TiMn3Ba4O12 in R-3m, no. 166 was studied in r²SCAN+U, where its net moment equals 0.00 μB/atom.

Within r²SCAN+U, Na2FeIrO6 in Cm is found to have a net moment of 0.00 μB/atom.

Within r²SCAN, BiSc2Se in R-3m, no. 166 is found to have a net moment of 0.00 μB/atom.

CsNaNbBr6 in P-31c was studied in r²SCAN+rVV10, where its net moment equals 0.11 μB/atom.

Within r²SCAN, EuCsP4O12 in P21/c, no. 14 is found to have a net moment of 0.33 μB/atom.

PdCo4S8 in C2/m, no. 12 was studied in r²SCAN, where its net moment equals 0.00 μB/atom.

Within r²SCAN, Zn3P6N12Cl in R3m is found to have a net moment of 0.05 μB/atom.

Within r²SCAN+rVV10, UCe2Ba3P6 in C2/m, no. 12 is found to have a net moment of 0.00 μB/atom.

AlTiPd2 in P4/mmm, no. 123 was studied in r²SCAN, where its net moment equals 0.00 μB/atom.

Rh2FeMo in I4/mmm, no. 139 was studied in r²SCAN, where its net moment equals 0.69 μB/atom.

Within r²SCAN, NiCo2Ti6 in Fmmm, no. 69 is found to have a net moment of 0.17 μB/atom.

Pd2PtAg in R3m was studied in r²SCAN, where its net moment equals 0.17 μB/atom.

Ca2N2At in C2/c, no. 15 was studied in r²SCAN, where its net moment equals 0.00 μB/atom.

Within r²SCAN+U, UCsF5 in Imma, no. 74 is found to have a net moment of 0.00 μB/atom.

CrCuF5 in C2/c, no. 15 was studied in r²SCAN+U, where its net moment equals 0.00 μB/atom.

Within r²SCAN+rVV10, VCoSe3 in Ama2, no. 40 is found to have a net moment of 0.00 μB/atom.

Cu2C2N3H2Br2 in C2/c, no. 15 was studied in r²SCAN, where its net moment equals 0.00 μB/atom.

FeGe in Pnma was studied in r²SCAN, where its net moment equals 1.01 μB/atom. Measurements on FeGe (B20, P213) find a saturation moment per atom of 0.5 μB (bulk, field-saturated helimagnet).

Within r²SCAN, Al9FeMg in P63/mmc, no. 194 is found to have a net moment of 0.00 μB/atom.

Fe22TiB6 in Fm-3m, no. 225 was studied in r²SCAN, where its net moment equals 1.80 μB/atom.

Within r²SCAN, In3Pd4Mn in P4/mmm, no. 123 is found to have a net moment of 0.55 μB/atom.

ZnNi3Ce2Si4 in P-4m2, no. 115 was studied in r²SCAN, where its net moment equals 0.00 μB/atom.

Mn3OF5 in C2/m was studied in r²SCAN+U, where its net moment equals 0.00 μB/atom.

PuAcN3 in C2/m, no. 12 was studied in r²SCAN, where its net moment equals 0.00 μB/atom.